Simulation summary

1. CsTl2AlF6 (R-3m): r2SCAN cell volume per atom 20.0 Å3/atom
2. Fe2HfIn (Pmma): r2SCAN magnetic moment per atom 0.00 μ_B/atom